β-Si3N4(0001) (NH2: 6.0 nm⁻², NH: 6.0 nm⁻²), etch step (*N)SiF3 + COF2(g) → *N(COF) + SiF4(g) (COF2 breaking the last Si-N back bond; once the site has reacted with 2 HF; the site also has a dative bond), 1.50 nm² cell | rev-vdW-DF2//r²SCAN+rVV10 (remark: not checked against measurements; the reference surface relaxed to a lower form) | adsorption energy before reaction (negative if bound): -0.35 eV | reaction energy (from the separated reactants to the separated products, at the best site found): -1.11 eV
α-cristobalite SiO2(101) with 4.9 Q3 silanols (single Si-OH) per nm², reaction O-Mn(C5H5)* + H2 → O-MnH* + CpH (co-reactant's ligand exchange; following O-H* + MnCp2 → O-Mn(C5H5)* + CpH; the grafted Mn is bonded to one O and one OH of the surface), 1.63 nm² cell | ωB97M-V//r²SCAN+rVV10 (remark: not checked against measurements; the reference surface isn't in its lowest form; the reference surface relaxed to a lower form) | adsorption energy before reaction (negative if bound): -0.09 eV
hydroxyl-terminated α-Al2O3(0001), 15.3 bridging OH per nm², reaction O-H* + Co(iPr-amd)2 → O-Co(iPr-amd)* + HiPr-amd (first ligand exchange; iPr-amd = N,N'-diisopropylacetamidinato), 1.37 nm² cell | rev-vdW-DF2//r²SCAN+rVV10 (remark: not checked against measurements; a bond of the adsorbed molecule has already changed) | adsorption energy before reaction (negative if bound): -0.94 eV
(OH + H)/Si0.5Ge0.5(100) (one Si–OH and one Ge–H per dimer, alternate sides of the row), etch step (*GeH)(*Si)2Si(OH) + HCl(g) → (*GeH)(*Si)2SiCl + H2O(g) (HCl replacing OH), at the Si that starts bonded to O at 1.66, Si at 2.35, Si at 2.36 and Ge at 2.47 Å, whose 1.66 Å bond breaks, 1.22 nm² cell | rev-vdW-DF2//r²SCAN+rVV10 (remark: not checked against measurements; one random arrangement of the alloy) | adsorption energy before reaction (negative if bound): -0.45 eV | reaction energy (from the separated reactants to the separated products): -0.26 eV | reaction energy (from the separated reactants to the adsorbed products, before desorption): -0.64 eV | desorption energy of the gaseous product: 0.38 eV
surface-fluorinated rutile-type SnO2(110) with an areal F density of 9.3 nm⁻², ligand transfer F* + Hacac → acac* + HF, which hands acac to a top Sn atom (originally bonded to 5 O and 1 F), 1.29 nm² cell | r²SCAN+rVV10 (remark: not checked against measurements; its electronic state is in doubt; sensitive to the slab's thickness) | adsorption energy before reaction (negative if bound): -0.83 eV
Ge(100)-(2×1) with 0.5 ML OH and 0.5 ML H, one of each per dimer, every OH on the same side of the dimer row, reaction O-H* + ZnEt2 → O-ZnEt* + C2H6 (first ligand exchange), 1.28 nm² cell | rev-vdW-DF2//r²SCAN+rVV10 (remark: not checked against measurements) | adsorption energy before reaction (negative if bound): -0.65 eV | reaction energy (from the separated reactants to the separated products): -1.30 eV | reaction energy (from the separated reactants to the adsorbed products, before desorption): -1.43 eV | desorption energy of the gaseous product: 0.12 eV
Si(111)-(2×2) in the adatom/rest-atom reconstruction, adsorbate-free, etch step NF3(g) → F (on 1 Si) + NF2 (on 1 Si) (NF3 breaking its N-F bond), 1.54 nm² cell | HSE06-D3(BJ)//r²SCAN+rVV10 (remark: not checked against measurements) | adsorption energy before reaction (negative if bound): -0.16 eV | reaction energy (from the separated reactants to the product): -4.96 eV
pristine monoclinic HfO2(001), etch step Br2(g) → Br (on 1 Hf and 1 O) + Br (on 2 Hf), with the surface's Hf-O formed, and Hf-O parted (Br2 breaking its Br-Br bond), 1.06 nm² cell | HSE06-D3(BJ)//r²SCAN+rVV10 (remark: not checked against measurements; the surface is metastable, as it has a lower form) | adsorption energy before reaction (negative if bound): -1.61 eV | reaction energy (from the separated reactants to the product): -1.71 eV
bare monoclinic WO3(001), etch step *W + *OH + HBr(g) → *W-Br + H2O(g) (HBr turning OH into H2O; once the site has reacted with 1 HBr), 1.08 nm² cell | r²SCAN+rVV10 (remark: not checked against measurements) | adsorption energy before reaction (negative if bound): -0.60 eV | reaction energy (from the separated reactants to the separated products): 0.41 eV | reaction energy (from the separated reactants to the adsorbed products, before desorption): -0.81 eV
bare GaAs(110) surface, reaction PH2C(CH3)3(g) → PHC(CH3)3* + H* (dissociative adsorption; PHC(CH3)3 goes to the As atom and H to the Ga atom) at two top atoms that face each other across a trough (bare Ga and bare As), 1.35 nm² cell | rev-vdW-DF2//r²SCAN+rVV10 (remark: not checked against measurements) | adsorption energy before reaction (negative if bound): -1.01 eV | reaction energy (from the separated reactants to the product): -0.14 eV